* Mg₃Rh₂Ag₃ intermetallic (P6̄2m): r2SCAN meta-GGA spectral width of the hyperbolic regime 0.00 eV, mean ε2 over 800–2500 nm (interband only, no Drude term) 33
* CaLaPtZn intermetallic (Amm2): r2SCAN meta-GGA spectral width of the hyperbolic regime 0.00 eV, mean ε2 over 800–2500 nm (interband only, no Drude term) 49